With r2SCAN+rVV10 shifted to the HSE06 gap, we obtain for NaBr7 (P-1) a refractive index at long wavelengths of 2.32, an electronic permittivity of 5.39, a refractive index at 589 nm of 2.59, a birefringence at long wavelengths of 1.114, a birefringence at 589 nm of 1.496 and an onset of direct absorption at 1 per μm of 2.87 eV.
With r2SCAN+rVV10 shifted to the HSE06 gap, we obtain for Fr2Se3Zn2 (#12) a refractive index at long wavelengths of 2.29, an electronic permittivity of 5.23, a refractive index at 589 nm of 2.47, a birefringence at long wavelengths of 0.087, a birefringence at 589 nm of 0.160 and an onset of direct absorption at 1 per μm of 2.32 eV.